First-principles data

Q: What does r2SCAN meta-GGA give for ruthenium nickel palladium phosphide (Ru4NiPd3P4) (P-43m, No. 215)?
A: The highest zone-centre vibration of the computed cell is 418.4 cm⁻¹ and the energy of mixing from RuPdP and RuNiP in the F-43m structure is 11.85 meV/atom.

Task: estimate the r2SCAN meta-GGA result for Ca4SeTe3 (R3m, No. 160).
Answer: electron effective mass 1.08 m_e

Task: estimate the r2SCAN meta-GGA result for Be4ZrTi (Immm) (-1% biaxial strain in the (001) plane).
Answer: lowest optical phonon at the zone centre (negative if imaginary) 90.86 cm⁻¹

Task: estimate the r2SCAN meta-GGA result for BaCu2F2S2Sr (P4mm, No. 99).
Answer: static dielectric constant 13.0

Q: What does r2SCAN meta-GGA give for lutetium palladium silicide (Lu2Pd2Si) (Immm, No. 71)?
A: The density is 10.29 g/cm³, the mean distance to the nearest neighbour is 2.664 Å, the lattice constant a is 4.215 Å, the lattice constant b is 5.451 Å, the lattice constant c is 8.303 Å and the mean distance from the Lu site to its 15 nearest neighbours is 3.206 Å.

Q: What does MACE-MPA-0 (machine-learned potential) give for strontium copper oxide (Sr3Cu2O5) (Immm, No. 71)?
A: The shear modulus (Hill average) is 57.18 GPa, the Young's modulus (Hill average) is 144.6 GPa, the Poisson's ratio (Hill average) is 0.265, the longitudinal speed of sound in a polycrystal is 5.740 km/s, the transverse speed of sound in a polycrystal is 3.248 km/s and the elastic Debye temperature is 442.0 K.

Q: What does GGA-PBEsol give for γ′-Ni3Al (Pm-3m) (+1.6% biaxial strain in the (001) plane)?
A: The lowest optical phonon at the zone centre (negative if imaginary) is 201.0 cm⁻¹.

Task: estimate the HSE06 hybrid DFT result for magnesium copper phosphide (Mg2Cu3P) (R-3m, No. 166) (lattice fixed to that of Mg2Cu3As).
Answer: density of states within about 0.2 eV of the Fermi level 0.257 states/eV per atom

Q: What does HSE03 give for Na2TiF6 (disodium hexafluorotitanate) (P-62m, No. 189)?
A: The theoretical smallest direct gap is 5.769 eV.

Task: estimate the GGA-PBEsol result for scandium zinc carbide (Sc3ZnC) (P63/m, No. 176).
Answer: lowest optical phonon at the zone centre (negative if imaginary) 76.72 cm⁻¹

Q: What does GGA-PBEsol give for PbSeSn4Te4 (I4/mmm, No. 139)?
A: The volume is 30.5 Å³/atom.

Task: estimate the rVV10 result for PS2 (P21, No. 4).
Answer: highest zone-centre vibration of the computed cell 463.3 cm⁻¹